DFT results

Within DFT-LDA, a neutral Zn-on-Cd antisite in Cd3ZnSe4 (P-43m) (32-atom cell, from the pure elements) is found to have a formation energy of -0.06 eV.
Within optPBE-vdW, gold incorporated on the palladium sublattice (Au_{Pd}) in Mg₄Pd₂Sr (P4₂/mnm) (1 in 8) is found to have a ΔE_sub of -0.15 eV.
Within N12, a (0001) slab of Ca₃N₃W (P6₃/m) (10.0 Å film) is found to have a calculated bandgap energy of 0.00 eV.
The (10-11) surface of TaPd3 (P63/mmc) (13.2 Å film) was studied in SevenNet-l3i5 (machine-learned potential), where its specific surface energy equals 1.45 J/m2.
CuSi₂Zr (P4/nmm) was studied in optB88-vdW, where its mean density of states in a window of roughly ±0.4 eV centred on E_F equals 0.380 states/eV per atom.
Within DFT-LDA, a (001) slab of pseudobrookite O₅Sc₂Ti (5.0 Å film) is found to have an ionization potential of 5.29 eV.
Oxygen incorporated on the nitrogen sublattice (O_{N}) in CHf₂NZr₂ (Cmmm) (1 in 4) was studied in SevenNet-l3i5 (machine-learned potential), where its ΔE_sub equals -1.23 eV.
Au₂InSn₃ (P-6m2) was studied in r²SCAN, where its mean density of states in a window of roughly ±0.4 eV centred on E_F equals 0.432 states/eV per atom.
Neutral antisite magnesium on the zirconium sublattice (Mg_{Zr}) (site 2 of 2) in C₂InMgZr₄ (P-6m2) (32-atom cell, from the pure elements) was studied in MACE-MPA-0 (machine-learned potential), where its formation energy equals 1.44 eV.
A (010) slab of As₃Ba (P2₁/c) (11.7 Å film) was studied in r²SCAN, where its calculated bandgap energy equals 0.00 eV.
A (11-20) slab of Cu₂PdY₄Zn (R-3m) (12.2 Å film) was studied in SevenNet-l3i5 (machine-learned potential), where its specific surface energy equals 0.70 J/m2.
Within HSE, a thin (110)-oriented layer of CuNbRu₂Ta₂ (about 8 Å thick) is found to have an electron work function of 4.49 eV.